Simulation summary

According to PBEsol ΔSCF on r2SCAN geometries, a Cl–H defect pair (Cl_{O}–H_{i}) in α-alumina (charge +2, atom: Al with 5 O at 1.81 to 2.02 Å and 1 Cl at 2.13 Å, 2.1 Å from the defect) (remark: such values missed their lab check, which had only other elements) has an Al 2p core-level shift (CLS) referenced to the ideal bulk crystal of 0.64 eV. At the r2SCAN ΔSCF on HSE06 geometries level, an Al atom (bonded to 4 N at 1.90 to 1.91 Å; 3.4 Å from the defect's centre; 1.0 Å into the Al0.25Ga0.75N from the interface at the N face (000-1) of GaN) at interstitial H (charge +1; 0.2 Å into the GaN from the interface at the N face (000-1) of GaN) in a stack of Al0.25Ga0.75N/GaN(0001) with the Al0.25Ga0.75N coherently strained to the substrate (remark: atoms' shifts narrowly missed their lab check; one small model of the interface; the alloy is an ordered stand-in; the frozen core made Al's shifts 12% off in test molecules) shows a ΔBE (Al 2p, same atom, with defect minus without) of 0.37 eV. At the PBEsol ΔSCF on r2SCAN geometries level, an Al–As defect pair (Al_{Ge}–As_{Ge}) in diamond-cubic germanium (at the measured lattice, charge 0, atom: Al with 3 Ge at 2.44 to 2.45 Å and 1 As at 2.48 Å, part of the defect) (remark: such values missed their lab check, which had only other elements; one k-point can split like atoms by about 0.3 eV) shows an Al 2p core-level shift with respect to Al_Ge in the -1 charge state of 0.56 eV. At the PBEsol ΔSCF on HSE06 geometries level, an Al atom (bonded to 4 O at 1.72 to 1.83 Å; 1.9 Å from the defect's centre; 1.8 Å into the amorphous Al2O3 from the interface) at an O vacancy (charge +2; 0.1 Å into the amorphous In3GaZn2O8 from the interface) in a stack of a-Al2O3-coated a-In3GaZn2O8 (remark: atoms' shifts narrowly missed their lab check; one small model of the interface; includes a wider rearrangement of the stack; atoms move off their sites; the frozen core made Al's shifts 12% off in test molecules) shows an Al 2p core-level shift with respect to the mean binding energy in the interior of a-Al2O3 without the defect of 0.42 eV, an initial-state component of the Al 2p binding-energy shift, referenced to the average peak position inside the pristine a-Al2O3 of 0.43 eV and a ΔBE(Al 2p), final-state component, w.r.t. avg. BE inside defect-free a-Al2O3 of -0.01 eV. According to PBEsol ΔSCF on r2SCAN geometries, a vacancy on the N sublattice in w-aluminum nitride (charge -1, atom: Al with 3 N at 1.90 to 1.94 Å, 1.9 Å from the defect) (remark: such values missed their lab check, which had only other elements; the ground state's spin is unsure) has an Al 2p core-level shift (CLS) referenced to the ideal bulk crystal of -1.17 eV. At the r2SCAN ΔSCF level, an Al atom (bonded to 4 O at 1.72 to 1.92 Å; 2.7 Å from the defect's centre; 5.3 Å into the amorphous Al2O3 from the electrode's outer plane) at an O vacancy (3.8 Å into the amorphous Al2O3 from the electrode's outer plane) in a stack of amorphous Al2O3 between TiN(001) electrodes with 5.2 more O per nm² (remark: atoms' shifts narrowly missed their lab check; one small model of the interface; the stack has a lower, rebuilt form; the shift's zero is unsure by a few tenths of an eV; the frozen core made Al's shifts 12% off in test molecules) shows an Al 2p XPS peak shift toward higher binding energy relative to the mean line of defect-free a-Al2O3 at 3–5.5 Å from the metal of 0.82 eV. At the PBEsol ΔSCF on HSE06 geometries level, an Al atom (bonded to 1 H at 1.62 Å and 4 O at 1.74 to 1.94 Å; bonded to the added H; 1.2 Å into the amorphous Al2O3 from the interface) at interstitial H (charge -1; 0.5 Å into the amorphous Al2O3 from the interface) in a stack of a-Al2O3-coated a-SiO2 (remark: atoms' shifts narrowly missed their lab check; one small model of the interface; includes a wider rearrangement of the stack; the frozen core made Al's shifts 12% off in test molecules) shows a ΔBE (Al 2p, same atom, with defect minus without) of -1.00 eV, an initial-state contribution to the Al 2p core-level shift relative to the same atom without the defect of -0.71 eV and a final-state contribution to the Al 2p core-level shift relative to the same atom without the defect of -0.29 eV. At the HSE06 ΔSCF level, an Al atom (bonded to 5 O at 1.74 to 2.13 Å; 3.5 Å from the defect's centre; 5.2 Å into the amorphous Al2O3 from the interface) at an O vacancy (charge +2; 5.8 Å into the amorphous Al2O3 from the interface) in a stack of cation-terminated In0.5Ga0.5As(001)/Al2O3 heterostructure (remark: atoms' shifts narrowly missed their lab check; one small model of the interface; the alloy is an ordered stand-in; atoms move off their sites; the frozen core made Al's shifts 12% off in test molecules) shows a ΔBE (Al 2p, same atom, with defect minus without) of 0.77 eV. At the HSE06 ΔSCF on r2SCAN geometries level, Al on In's site next to N on O's site in bixbyite In2O3 (space group Ia-3) (charge +1, on the In site with 6 O at 2.13 to 2.23 Å, atom: Al with 1 N at 1.93 Å and 5 O at 1.94 to 2.01 Å, part of the defect) (remark: such values missed their lab check, which had only other elements) shows an Al 2p core-level shift with respect to Al_In in the 0 charge state of 0.27 eV. At the HSE06 ΔSCF level, an Al atom (bonded to 4 O at 1.75 to 1.79 Å; 7.2 Å into the amorphous Al2O3 from the interface) in a stack of Al2O3 layer on the (001) surface of silicon (remark: atoms' shifts narrowly missed their lab check; one small model of the interface; the frozen core made Al's shifts 12% off in test molecules) shows an Al 2p CLS vs. mean BE inside a-Al2O3 of -0.10 eV. According to r2SCAN ΔSCF on HSE06 geometries, an Al atom (bonded to 4 O at 1.78 to 1.92 Å; 2.1 Å from the defect's centre; 0.1 Å into the amorphous Al2O3 from the interface) at an O vacancy (charge +2; 0.6 Å into the amorphous ZrO2 from the interface) in a stack of amorphous ZrO2 on amorphous Al2O3 (remark: atoms' shifts narrowly missed their lab check; one small model of the interface; includes a wider rearrangement of the stack; the frozen core made Al's shifts 12% off in test molecules) has an Al 2p core-level shift with respect to the mean binding energy in the interior of a-Al2O3 without the defect of 1.33 eV. According to PBEsol ΔSCF on HSE06+D3(BJ) geometries, an Al atom (bonded to 4 O at 1.70 to 1.81 Å; 2.0 Å into the amorphous Al2O3 from the interface) in a stack of monolayer MoS2 capped with amorphous Al2O3 (remark: atoms' shifts narrowly missed their lab check; one small model of the interface; the frozen core made Al's shifts 12% off in test molecules) has an Al 2p CLS vs. mean BE inside a-Al2O3 of -0.75 eV, an initial-state Al 2p core-level shift with respect to the average line position inside the a-Al2O3 of -0.69 eV and an Al 2p final-state shift vs. the mean BE inside the a-Al2O3 layer of -0.06 eV. According to PBEsol ΔSCF on HSE06 geometries, an Al atom (bonded to 4 O at 1.72 to 1.82 Å; 5.3 Å into the amorphous Al2O3 from the interface) in a stack of a-Al2O3-coated a-Si3N4 (remark: atoms' shifts narrowly missed their lab check; one small model of the interface; the frozen core made Al's shifts 12% off in test molecules) has an Al 2p CLS vs. mean BE inside a-Al2O3 of -0.22 eV, an initial-state Al 2p core-level shift with respect to the average line position inside the a-Al2O3 of -0.31 eV and an Al 2p final-state shift vs. the mean BE inside the a-Al2O3 layer of 0.09 eV. At the PBEsol ΔSCF on HSE06 geometries level, an Al atom (bonded to 1 O at 1.75 Å and 3 N at 1.90 to 1.93 Å; 0.8 Å into the Al0.25Ga0.75N from the interface at the metal face (0001) of Al0.25Ga0.75N) in a stack of SiO2 on the polar faces of Al0.25Ga0.75N (remark: atoms' shifts narrowly missed their lab check; one small model of the interface; the frozen core made Al's shifts 12% off in test molecules) shows a ΔBE(Al 2p) vs. the Al0.25Ga0.75N interior mean of 0.00 eV, an initial-state shift ΔEB of the Al 2p level relative to its mean in the interior of the Al0.25Ga0.75N of -0.26 eV and a core-hole screening contribution to the Al 2p shift with respect to the average line in the interior of the Al0.25Ga0.75N of 0.26 eV. At the r2SCAN ΔSCF on HSE06 geometries level, an Al atom (bonded to 4 O at 1.76 to 1.83 Å; 3.3 Å from the defect's centre; 3.8 Å into the amorphous Al2O3 from the interface) at interstitial H (charge +1; 1.5 Å into the amorphous Al2O3 from the interface) in a stack of amorphous Al2O3 with an orthorhombic Hf0.5Zr0.5O2(100) overlayer (remark: atoms' shifts narrowly missed their lab check; one small model of the interface; the alloy is an ordered stand-in; the frozen core made Al's shifts 12% off in test molecules) shows a ΔBE (Al 2p, same atom, with defect minus without) of 0.22 eV. At the r2SCAN ΔSCF level, Al on Hf's site next to interstitial H in monoclinic HfO2 (space group P21/c) (charge 0, atom: Al with 6 O at 1.87 to 2.18 Å, part of the defect) (remark: such values missed their lab check, which had only other elements) shows an Al 2p core-level shift with respect to Al_Hf in the -1 charge state of 0.23 eV, an Al 2p BE shift due to initial-state effects, relative to the Al-on-Hf defect at q = -1 of 0.21 eV and a final-state contribution to the Al 2p core-level shift relative to Al on the Hf site in charge state -1 of 0.02 eV.